Compound  Symmetry  System  Theory  Remark  Result
monoclinic HfO2  No. 14  Sn_Hf–S_O pair  HSE06  a level of S_O–Sn_Hf may be missing  net spin magnetic moment m_s at defect charge +4 0 μ_B; net spin magnetic moment m_s at defect charge +2 0 μ_B; net spin magnetic moment m_s at defect charge 0 0 μ_B; net spin magnetic moment m_s at defect charge -2 0 μ_B
monoclinic ZrO2  P21/c  F on O's site next to Ge on Zr's site  HSE06  -  net spin magnetic moment m_s at defect charge +1 0 μ_B; net spin magnetic moment m_s at defect charge -1 0 μ_B
diamond cubic Si  No. 227  O_i–N_Si pair  HSE06  -  net spin magnetic moment m_s at defect charge +1 0 μ_B; net spin magnetic moment m_s at defect charge 0 1 μ_B; net spin magnetic moment m_s at defect charge -1 0 μ_B
wurtzite AlN  No. 186  V_Al center  HSE06  v_Al can rearrange into a lower defect; another spin is within 0.1 eV  net spin magnetic moment m_s at defect charge +1 0 μ_B
zinc-blende GaAs  No. 216  Zn_Ga–Be_Ga pair  HSE06  -  net spin magnetic moment m_s at defect charge -2 0 μ_B
β-Ga2O3  -  Mg_Ga–C_O pair  HSE06  -  net spin magnetic moment m_s at defect charge +2 1 μ_B; net spin magnetic moment m_s at defect charge 0 1 μ_B; net spin magnetic moment m_s at defect charge -1 0 μ_B; net spin magnetic moment m_s at defect charge -2 1 μ_B
wurtzite GaN  No. 186  P_N–Mn_Ga pair  HSE06  -  net spin magnetic moment m_s at defect charge +2 2 μ_B; net spin magnetic moment m_s at defect charge +1 3 μ_B; net spin magnetic moment m_s at defect charge 0 4 μ_B; net spin magnetic moment m_s at defect charge -1 5 μ_B
monoclinic ZnGaInO4  No. 10  Zn_Ga–Ga_Zn pair, modeled as an ordered alloy  HSE06  -  net spin magnetic moment m_s at defect charge +1 1 μ_B; net spin magnetic moment m_s at defect charge 0 0 μ_B
alpha-Al2O3  R-3c  Ca on Al's site next to Ti on Al's site  HSE06  -  net spin magnetic moment m_s at defect charge +2 2 μ_B; net spin magnetic moment m_s at defect charge +1 1 μ_B; net spin magnetic moment m_s at defect charge 0 0 μ_B; net spin magnetic moment m_s at defect charge -1 1 μ_B; net spin magnetic moment m_s at defect charge -2 2 μ_B
quartz (SiO2)  No. 154  N_O–N_O pair  HSE06  the host may rearrange around N_O–N_O(+3); N_O–N_O(+3) may not be converged  net spin magnetic moment m_s at defect charge +3 1 μ_B
4H-SiC  -  F_i–P_C pair  HSE06  P_C–F_i(+2) is lower with its parts further apart  net spin magnetic moment m_s at defect charge +2 0 μ_B
β-Si3N4  -  Si_N–Ge_Si pair  HSE06  Ge_Si–Si_N can rearrange into a lower defect  net spin magnetic moment m_s at defect charge +3 0 μ_B; net spin magnetic moment m_s at defect charge +2 1 μ_B; net spin magnetic moment m_s at defect charge -1 0 μ_B
zinc-blende CdTe  No. 216  V_Cd–I_Te pair  HSE06  -  net spin magnetic moment m_s at defect charge +1 0 μ_B; net spin magnetic moment m_s at defect charge -1 0 μ_B
diamond-cubic Ge  -  Ga_Ge–Ga_Ge pair  HSE06  Ga_Ge–Ga_Ge(-1) may not be converged  net spin magnetic moment m_s at defect charge -1 1 μ_B
2H-WS2  No. 194  Re_W–Cl_S pair  HSE06  -  net spin magnetic moment m_s at defect charge +1 1 μ_B; net spin magnetic moment m_s at defect charge 0 0 μ_B
bixbyite In2O3  Ia-3  C on O's site  HSE06  C_O(+6) may not be converged  net spin magnetic moment m_s at defect charge +6 0 μ_B